Computed values

* InGaZnO4 (amorphous, low density, 5.24 g/cm³), In atom (neighbours O at 2.08, 2.12 and 2.14 Å; nearest metal Zn at 3.08 Å; 2.92 Å from the defect) with the most spin in its sphere at an O vacancy holding one H (charge 0; as H on metal; the missing O was bonded to 2 Ga and 1 Zn; nearest metals Ga at 1.8 Å, Ga at 1.8 Å, In at 3.0 Å, Zn at 3.1 Å and Zn at 4.0 Å): HSE06 on r2SCAN geometries (remark: not checked against measurements; a learned potential made the glass; this method's Ga and In couplings were 30 to 70% too small in two measured radicals; the isotropic part lacks core polarization; this form is never the stable one in HSE06) ¹¹⁵In Fermi contact hyperfine coupling 7353 MHz, A_min(¹¹⁵In) (hyperfine principal value of smallest magnitude) 7244 MHz, ¹¹⁵In A-tensor principal value (middle by absolute value) 7247 MHz, ¹¹⁵In HFCC (largest-magnitude principal component) 7567 MHz
* amorphous phase of In-Ga-Zn-O with 1:1:2 cation stoichiometry, In atom (neighbours O at 2.04, 2.09, 2.12, 2.16 and 2.17 Å; nearest metal Zn at 3.00 Å; 3.94 Å from the defect) at an O vacancy holding one H (charge 0; as H on metal; the missing O was bonded to 3 In and 1 Zn; nearest metals Zn at 1.9 Å, In at 2.0 Å, In at 2.3 Å, In at 2.6 Å and Zn at 3.7 Å): HSE06 on r2SCAN geometries (remark: not checked against measurements; a learned potential made the glass; it may ionize in a larger cell; this method's Ga and In couplings were 30 to 70% too small in two measured radicals; the isotropic part lacks core polarization; this form is never the stable one in HSE06) ¹¹⁵In Fermi contact hyperfine coupling 164 MHz, A_min(¹¹⁵In) (hyperfine principal value of smallest magnitude) 158 MHz, ¹¹⁵In A-tensor principal value (middle by absolute value) 158 MHz, ¹¹⁵In HFCC (largest-magnitude principal component) 174 MHz